First-principles data

HSE06 gives K2Pt3SnSe6 [R-3m, no. 166] a calculated least direct gap of 1.57 eV and a calculated band gap with spin-orbit coupling of 1.55 eV.

r²SCAN gives Ta11Cr4 [P42/mnm, no. 136] a bulk modulus of 183 GPa.

r²SCAN, of the electrons alone, at long wavelengths predicts that Zn2AuAlS4 [I-42m, no. 121] has a refractive index of 2.465 and a birefringence of 0.052.

PBEsol gives V7Cr [I4/mmm, no. 139] a density of 6.69 g/cm³, an energy above competing phases of 7 meV/atom and a states at Fermi level of 1.54 per eV per atom.